{"formula": "gas-phase reaction HfI4 + B(OH)(OSiH3)2 → Hf(OB(OSiH3)2)I3 + HI", "case": "second reactant: a molecular model of boron's hydroxyl; surface modeled: silica", "xc": "transition-state theory with Eckart tunneling on ωB97M-V//ωB97X-D3(BJ)", "remark": "not checked against measurements; another of the model's groups binds in the highest saddle, which may lie too low", "log10 of the rate constant in cm³ molecule⁻¹ s⁻¹ (100 °C, high-pressure limit)": -16.3, "log10 of the rate constant in cm³ molecule⁻¹ s⁻¹ (200 °C, high-pressure limit)": -16.1, "log10 of the rate constant in cm³ molecule⁻¹ s⁻¹ (300 °C, high-pressure limit)": -16.0, "log10 of the rate constant in cm³ molecule⁻¹ s⁻¹ (400 °C, high-pressure limit)": -15.9}
{"formula": "gas-phase reaction MoO2Br2 + SiH3NHSiH3 → MoO2(N(SiH3)2)Br + HBr", "case": "second reactant: a molecular model of an imide bridge; surface modeled: silicon nitride", "xc": "transition-state theory with Eckart tunneling on CCSD(T)//ωB97X-D3(BJ)", "remark": "not checked against measurements; its basis overbinds saddles with such heavy atoms, so the barrier is probably too low", "log10 of the rate constant in cm³ molecule⁻¹ s⁻¹ (100 °C, high-pressure limit)": -24.7, "log10 of the rate constant in cm³ molecule⁻¹ s⁻¹ (200 °C, high-pressure limit)": -22.7, "log10 of the rate constant in cm³ molecule⁻¹ s⁻¹ (300 °C, high-pressure limit)": -21.4, "log10 of the rate constant in cm³ molecule⁻¹ s⁻¹ (400 °C, high-pressure limit)": -20.5}
{"formula": "MoO2Cl2 + SiHCl3 → MoO2(SiCl3)Cl + HCl (silylation, gas phase)", "xc": "transition-state theory with Eckart tunneling on ωB97M-V//ωB97X-D3(BJ)", "remark": "not checked against measurements", "log10 of the rate constant in cm³ molecule⁻¹ s⁻¹ (100 °C, high-pressure limit)": -39.8, "log10 of the rate constant in cm³ molecule⁻¹ s⁻¹ (200 °C, high-pressure limit)": -34.4, "log10 of the rate constant in cm³ molecule⁻¹ s⁻¹ (300 °C, high-pressure limit)": -30.9, "log10 of the rate constant in cm³ molecule⁻¹ s⁻¹ (400 °C, high-pressure limit)": -28.4}
{"formula": "homogeneous gas reaction SiH2I2 + H → SiHI2 + H2 (abstraction by H)", "xc": "transition-state theory with Eckart tunneling on CCSD(T)//ωB97X-D3(BJ)", "remark": "this method's rates of abstraction were about tenfold off measurements; its basis overbinds saddles with such heavy atoms, so the barrier is probably too low", "log10 of the rate constant in cm³ molecule⁻¹ s⁻¹ (100 °C, high-pressure limit)": -11.8, "log10 of the rate constant in cm³ molecule⁻¹ s⁻¹ (200 °C, high-pressure limit)": -11.4, "log10 of the rate constant in cm³ molecule⁻¹ s⁻¹ (300 °C, high-pressure limit)": -11.1, "log10 of the rate constant in cm³ molecule⁻¹ s⁻¹ (400 °C, high-pressure limit)": -10.9}